Calculated properties

Calculations on adsorbed F₂ on the O-terminated TiN(111) surface, where O fully occupies the next N layer and every third O carries one H (coverage 1.08 per nm², reacted: split into 2 × F (on Ti), 1 F-F bond opened) with vdW-DF2 (remark: not checked against measurements; an idealized termination) yield an energy of reactive adsorption from the gas phase, negative for exothermic adsorption of -8.53 eV.